Computed values

hcp-Ru (21-31) twin boundary (solute: Sn), 1.07 at/nm² of solute / RPBE (remark: the same calculation in r2SCAN missed its lab check) / segregation energy from its most stable site in bulk Ru (negative if bound) (most stable site): -1.13 eV